First-principles data

Crystal, Space group, Case, Method, Remark, Result, experiment
half-Heusler TiCoSb, F-43m, -1.2% uniaxial strain along [110], DFT-PBEsol, -, V/N 16.3 Å3/atom, -
In3Ga2AsN6, No. 156, -, PET-OMAD-S (machine-learned potential), -, elastic stiffness constant C44 47.21 GPa, -
Gd3Co2Sn7, No. 2, -, PBE+U, -, unit cell dimension a 4.531 angstrom; lattice parameter b 4.564 angstrom; lattice parameter c 13.87 angstrom, -
Ba2S3, No. 109, -, PBE+D3, -, shear modulus (VRH average) 14.29 GPa; Young's modulus (Voigt–Reuss–Hill average) 37.71 GPa; elastic stiffness constant C11 66.50 GPa; elastic stiffness constant C12 2.83 GPa; elastic stiffness constant C13 27.66 GPa, -
LuNaSSe, No. 109, -, DFT-PBE, without LO-TO splitting, maximum zone-center phonon frequency (no LO-TO splitting) 252 cm⁻¹, -
InS, No. 194, initialized in the NiAs-type phase, DFT-PBEsol, doubtful: it includes the strain energy of another functional's geometry, structural energy difference relative to the P63/mmc form 109.2 meV atom⁻¹, -
TaPt2Te6, C2/m, -, r2SCAN+rVV10, -, density of states within about 0.2 eV of the Fermi energy 0.450 states/eV per atom, -
HfTiO4, No. 12, +2% biaxial strain parallel to (010), PET-OMat-S (machine-learned potential), -, V/N 13.3 Å3/atom, -
Nb2Mo2Ge3Si5, No. 38, -, MACE-MPA-0 (machine-learned potential), -, frequency of the lowest Γ-point optical mode (negative values denote imaginary frequencies) 99.81 cm⁻¹, -
SnS, No. 187, -, MACE-MPA-0 (machine-learned potential), -, "elastic stiffness constant C44 18.91 GPa; νH 0.362; speed of sound (longitudinal, polycrystalline) 3.682 km s⁻¹; S-wave velocity of the polycrystalline material 1.712 km s⁻¹; Debye temperature ΘD from the average sound velocity 196.1 K", "SnS (Pnma): Poisson's ratio = 0.37 (ultrasonic pulse echo), longitudinal speed of sound = 3715 m/s (ultrasonic pulse echo), transverse speed of sound = 1701 m/s (ultrasonic pulse echo), Debye temperature = 198 K (from elastic constants, ultrasonic pulse echo)"
Si3CO8, No. 5, -, HSE06@PBE, -, calculated direct band gap 7.863 eV, -
SnFeGe, No. 46, ↑↓↑↓ spin stacking of (100) planes, DFT-PBEsol, -, magnetic moment per atom 0.00 μB per atom, -
CsRe2P2, No. 139, -, DFT-r2SCAN, -, V/N 22.6 Å3/atom, -
ZrSnGe2O8, No. 65, -, DFT-PBE, -, hole eff. mass (directional harmonic avg.) 1.691 mₑ, -
HfNbTi2Si4, No. 47, -, DFT-r2SCAN, doubtful: the cell's symmetry or starting geometry may have kept it from a lower structure, density of states within about 0.2 eV of the Fermi energy 0.525 states/eV per atom, -
GeAl2, No. 164, -, DFT-PBEsol, -, formation energy per atom 0.09 eV atom⁻¹, -
Y3ScO6, No. 146, -, r2SCANh, "doubtful: the step to a band edge, which was taken from another method's bands, may not hold here", calculated band gap 6.04 eV, -
AlBN2, No. 156, "ε_[11-20] = -1%, uniaxial", HSEsol, -, calculated band gap 5.27 eV, -
Mg3SSe2, No. 156, "ε_[11-20] = -1.5%, uniaxial", DFT-PBE, without LO-TO splitting, maximum zone-center phonon frequency (no LO-TO splitting) 352 cm⁻¹, -
Tl2ClI, -, two-dimensional crystal, HSE06@PBE, doubtful, ionisation energy 5.48 eV, -
Ta2Nb2Si3Ge, No. 6, -, DFT-PBEsol, -, V/N 15.9 Å3/atom, -
Co3Ag, Pmmm, -3% biaxial strain in the (001) plane, PET-OMat-S (machine-learned potential), -, "elastic strain energy 15.60 meV atom⁻¹; average in-plane normal stress (+ tensile, − compressive) -6.404 GPa", -
ZrPtSn, No. 216, -, DFT-PBEsol, -, bulk modulus 149 GPa, -
TiTaSi4, No. 12, +1% biaxial strain parallel to (001), rSCAN, -, "density of states within about 0.4 eV of the Fermi energy 0.390 states/eV per atom; elastic strain energy 2.115 meV atom⁻¹; average in-plane normal stress (+ tensile, − compressive) 2.490 GPa", -